Simulation summary

r²SCAN+rVV10 gives the reaction O-H* + Ru(tmm)(CO)3 → O-Ru(CO)3(tmm·H)* (Ru(tmm)(CO)3 = tricarbonyl(trimethylenemethane)ruthenium) at a full inhibitor layer of 2,2,6,6-tetramethyl-3,5-heptanedione (enol) (bound by Hthd + OH* → C11H19O2* + H2O; 1.4 per nm²) on amorphous SiO2 with 4.1 OH/nm² (1.45 nm² cell) (remark: not checked against measurements; one patch of a glass that a learned potential made; the reference layer relaxed to a lower form; the slab has a lower form) a reaction energy to the adsorbed products, relative to the separated reactants of 0.55 eV.
r²SCAN+rVV10//rev-vdW-DF2 gives the dissociation step *CCCC → *CCC + *C on the (10-15) facet of Ru (remark: not checked against measurements) a reaction energy with each species adsorbed separately of -0.15 eV.
RPBE//rev-vdW-DF2 predicts that the dissociation of adsorbed Ir(C2H5)F5 into adsorbed Ir(C2H4)F5 and H on the Al/Ir-terminated IrAl(110) surface (remark: this method puts whole depositions too far uphill) has a reaction energy with each species adsorbed separately of -0.28 eV.
rev-vdW-DF2 gives RhCl3* + AlH2* → AlH2Cl* + RhCl2* on Rh(111) (remark: this method puts whole depositions too far uphill; a bond is so stretched that an adsorbate may be little more than its pieces) a reaction energy with each species adsorbed separately of -0.92 eV.